DFT results

When the reaction Si-Si + HBr → Si-Br + H-Si of one molecule with one Si-Si bond in a-Si:H with 10 at.% H (H12Si108 model) (at one 2.43 Å bond picked for a low transition state, with the attacked Si bonded to 4 Si, and the leaving Si to 4 Si at angles of 94°, 104° and 126° to the bond, in the product) is calculated with r2SCAN+rVV10 (remark: a learned potential made the glass; other bonds change too), the Bader charge of the attacked Si is 0.49 e, the Bader charge of the leaving Si is 0.04 e, the Bader charge of the molecule's Br is -0.63 e and the Bader charge of the transferred H is -0.68 e.